Calculations on CuBa2NaO4 (#139) (species: H2O) with r2SCAN yield an energy given off on taking up H2O of 1.46 eV per molecule and a mass that the first step takes up as H2O of 8.5 %.